First-principles data

* cubic MgNi2Si (space group Fm-3m, cubic): r2SCAN resistivity at 300 K of a square wire 8 nm wide in r2SCAN 20.6 μΩ cm
* orthorhombic BNNb3 (space group Cmcm, orthorhombic): r2SCAN resistivity at 300 K of a square wire 8 nm wide in r2SCAN 30.1 μΩ cm
* tetragonal Cd2Pt2Sr (space group P4/mmm, tetragonal): r2SCAN resistivity at 300 K of a square wire 8 nm wide in r2SCAN 27.6 μΩ cm
* Nb12Ge3Sb (space group Fm-3): r2SCAN resistivity at 300 K of a square wire 8 nm wide in r2SCAN 199.3 μΩ cm
* cubic Bi2Ni (space group Fm-3m, cubic): r2SCAN resistivity at 300 K of a square wire 8 nm wide in r2SCAN 23.3 μΩ cm
* NaNbWB6 (space group R3m): r2SCAN resistivity at 300 K of a square wire 8 nm wide in r2SCAN 46.6 μΩ cm
* CaTaN2 (space group R-3m): r2SCAN resistivity at 300 K of a square wire 8 nm wide in r2SCAN 63.6 μΩ cm
* tetragonal Nb3Re (space group P4/mmm, tetragonal): r2SCAN resistivity at 300 K of a square wire 8 nm wide in r2SCAN 15.0 μΩ cm
* LiGa (space group P4/mmm): r2SCAN resistivity at 300 K of a square wire 8 nm wide in r2SCAN 14.8 μΩ cm
* orthorhombic CaIn4Ni (space group Cmcm, orthorhombic): r2SCAN resistivity at 300 K of a square wire 8 nm wide in r2SCAN 22.9 μΩ cm
* 1T-PtTe2: r2SCAN resistivity at 300 K of a square wire 8 nm wide in r2SCAN 63.1 μΩ cm
* cubic P3Y4 (space group Pm-3m, cubic): r2SCAN resistivity at 300 K of a square wire 8 nm wide in r2SCAN 102.0 μΩ cm, product of density and phonon-limited resistivity at 300 K 276.2 μΩ cm g/cm³
* ThTe (space group Pm-3m): r2SCAN resistivity at 300 K of a square wire 8 nm wide in r2SCAN 15.9 μΩ cm
* orthorhombic MgN3Ti2 (space group Immm, orthorhombic): r2SCAN resistivity at 300 K of a square wire 8 nm wide in r2SCAN 33.3 μΩ cm
* Zr2S (space group P63/mmc): r2SCAN resistivity at 300 K of a square wire 8 nm wide in r2SCAN 58.2 μΩ cm
* tetragonal AgAu2BiMg4 (space group P4/mmm, tetragonal): r2SCAN resistivity at 300 K of a square wire 8 nm wide in r2SCAN 18.3 μΩ cm
* tetragonal LiPt2Zn (space group P4/mmm, tetragonal): r2SCAN resistivity at 300 K of a square wire 8 nm wide in r2SCAN 14.8 μΩ cm
* tetragonal In4Rb (space group I4/mmm, tetragonal): r2SCAN resistivity at 300 K of a square wire 8 nm wide in r2SCAN 38.3 μΩ cm
* orthorhombic AlScSi (space group Cmcm, orthorhombic): r2SCAN resistivity at 300 K of a square wire 8 nm wide in r2SCAN 24.9 μΩ cm
* tetragonal N3ScTi2 (space group I4/mmm, tetragonal): r2SCAN resistivity at 300 K of a square wire 8 nm wide in r2SCAN 39.2 μΩ cm
* Ca2TlN (space group Cmcm): r2SCAN resistivity at 300 K of a square wire 8 nm wide in r2SCAN 69.6 μΩ cm
* inverse perovskite La3NSn: r2SCAN resistivity at 300 K of a square wire 8 nm wide in r2SCAN 56.7 μΩ cm
* tetragonal GeIr2LaSi (space group I4mm, tetragonal): r2SCAN resistivity at 300 K of a square wire 8 nm wide in r2SCAN 17.7 μΩ cm
* CaGaN (space group P4/nmm): r2SCAN resistivity at 300 K of a square wire 8 nm wide in r2SCAN 21.4 μΩ cm
* LiOs2Be7Si2 (space group P3m1): r2SCAN resistivity at 300 K of a square wire 8 nm wide in r2SCAN 62.3 μΩ cm
* tetragonal Al5Pd (space group I4/mcm, tetragonal): r2SCAN resistivity at 300 K of a square wire 8 nm wide in r2SCAN 19.8 μΩ cm
* tetragonal BH4K5Rb2 (space group I-4m2, tetragonal): r2SCAN resistivity at 300 K of a square wire 8 nm wide in r2SCAN 28.4 μΩ cm
* trigonal HNiSiZr (space group P3m1, trigonal): r2SCAN resistivity at 300 K of a square wire 8 nm wide in r2SCAN 57.6 μΩ cm
* Ni3InGaS2 (space group R-3m): r2SCAN resistivity at 300 K of a square wire 8 nm wide in r2SCAN 47.2 μΩ cm
* Li2PdAu2 (space group R-3m): r2SCAN resistivity at 300 K of a square wire 8 nm wide in r2SCAN 6.5 μΩ cm
* tetragonal HPRuSr (space group P4/nmm, tetragonal): r2SCAN resistivity at 300 K of a square wire 8 nm wide in r2SCAN 40.3 μΩ cm
* tetragonal AcGe2PdSi (space group I4mm, tetragonal): r2SCAN resistivity at 300 K of a square wire 8 nm wide in r2SCAN 25.6 μΩ cm